First-principles data

- SiO2(101) (α-cristobalite, 4.9 single silanols/nm²), reaction O-Si(OMe)3* + H2O → O-Si(OH)(OMe)2* + MeOH (co-reactant's ligand exchange; following O-H* + Si(OMe)4 → O-Si(OMe)3* + MeOH; the grafted Si is bonded to one O of the surface), 1.63 nm² cell: HSE06-D3(BJ)//r²SCAN+rVV10 with a ωB97M-V cluster correction (remark: not checked against measurements) energy of adsorption of the unreacted species (exothermic taken as negative) -0.75 eV, final-state energy with the by-product desorbed, referenced to the isolated reactants 0.19 eV, reaction energy from isolated reactants to adsorbed products (before desorption) -0.43 eV, E_des of the gas-phase product 0.62 eV
- freestanding (111)-oriented ZrO2 thin film 6 cation layers thick, cut from the ferroelectric orthorhombic Pca2_1 phase, polar axis c, with 1 × (OH⁻ added on the positive face and H⁺ added on the negative face), doped with 2 N for O and 1 O vacancy per 46 Å² cell, dopants in the middle layers: LDA on r²SCAN+rVV10 geometries (remark: not checked against measurements; the doped film is only metastable) N solution energy E_sol (NH3 as source, H2O as by-product) 2.922 eV per N
- SiO2 on InGaZnO4 (both amorphous), O atom (bonded to 1 H at 0.97 Å, 1 Zn at 2.12 Å and 2 In at 2.16 to 2.26 Å; bonded to the added H; 2.1 Å into the amorphous InGaZnO4 from the interface) at a Ga vacancy with added 2 H (charge +1; 2.1 Å into the amorphous InGaZnO4 from the interface) in a stack: r²SCAN ΔSCF on HSE06 geometries (remark: atoms' shifts narrowly missed their lab check; one small model of the interface; includes a wider rearrangement of the stack; an unsure alignment; atoms move off their sites) ΔEB(O 1s) referenced to the average line position inside the a-InGaZnO4 layer without the defect 1.73 eV
- single interstitial V atom in a-Ru70Ta30, relaxed from the largest voids, mean over sites: PBEsol on r²SCAN geometries (remark: not checked against measurements; a learned potential made the glass) solution energy referenced to bulk V -0.44 eV
- InGaZnO4 (amorphous, bare surface), reaction SiCl4 → SiCl3* + Cl* (dissociative adsorption), 1.16 nm² cell: HSE06-D3(BJ)//r²SCAN+rVV10 (remark: r2SCAN+rVV10 missed its lab check on barriers; one patch of a glass that a learned potential made) reaction barrier with respect to the adsorbed initial state 0.27 eV, ΔE‡ relative to separated reactants -0.89 eV, reverse barrier height 2.15 eV, overall energy barrier (largest rise from any state to a subsequent one) 0.27 eV
- bond-breaking step MoO2* → MoO* + O* on carbon-precovered molybdenum (110), 7.1 C nm⁻², 1.12 nm² cell: harmonic transition-state theory on r²SCAN+rVV10//rev-vdW-DF2 (remark: the same calculation in rev-vdW-DF2 missed its lab check on clean surfaces' barriers; the surface itself rearranges; the layer has a lower arrangement that the search missed; the search may have missed a lower arrangement of the layer; may include a further rebuilding of the surface) log10(k1/s⁻¹), forward step, T = 200 °C -2.2, log10(k1/s⁻¹), forward step, T = 300 °C 0.5, log10(k1/s⁻¹), forward step, T = 400 °C 2.4
- indium zinc oxide (amorphous, 5 In per 1 Zn), In atom (bonded to 6 O; to 5 O without the defect; 3.50 Å from the defect) at interstitial H (charge -1; as a hydroxyl; nearest metals Zn at 2.2 Å, In at 2.4 Å, In at 2.5 Å, In at 2.7 Å and In at 3.1 Å): HSE06 on r²SCAN geometries (remark: such values missed their lab check, which had only other elements; a learned potential made the glass; the structure isn't a minimum in HSE06; it may ionize in a larger cell; metals trap two of the electrons, and in HSE06 such forms are almost never as stable as charge +1; includes a lasting rearrangement of the glass) ¹¹⁵In C_Q -265 MHz
- ordered ZnSe0.25S0.75 in P-43m, tin substitutional on zinc (Sn_Zn), an ordered alloy: HSE highest stable charge q 2 e, lowest thermodynamically stable charge state 0.00 e